Simulation summary

TaB (Cmcm, #63) was studied in DFT-r2SCAN, where its formation energy from the elements equals -0.89 eV per atom.

Cu₂SiTe₃ (Fdd2, #43) was studied in r2SCAN+rVV10, where its formation energy from the elements equals -0.09 eV per atom.

Within DFT-r2SCAN, Ru₂WP (P4/mmm, #123) is found to have a formation energy from the elements of -0.23 eV per atom.

Within r2SCAN+rVV10, NbNiSe5 (Cmcm) is found to have a formation energy from the elements of -0.59 eV per atom.